Crystal	Case	Method	Remark	Mean bond distance of the stretching bonds [angstrom]
SiO2(101) (α-cristobalite, 4.9 single silanols/nm²)	band of the Si-O stretch of OH bonded to Si (mixed with the motion of the slab's own bonds; one mode per cell) at the reacting site after the step O-H* + Ru(EtCp)(dmpd) → O-Ru(EtCp)* + Hdmpd (dmpd = 2,4-dimethylpentadienyl), supercell cross-section 1.6 nm²	GGA-PBEsol	the product may have lower forms	1.639
Si(100)-(2×1) with the dangling bond of each dimer atom saturated by H	band of the antisymmetric C-H stretch of CH3 bonded to C (2 modes per cell) at the reacting site after the step Si-H* + Si(nPr)Cl3 → Si-Si(nPr)Cl2* + HCl, supercell cross-section 1.2 nm²	rev-vdW-DF2	the product may have lower forms	1.102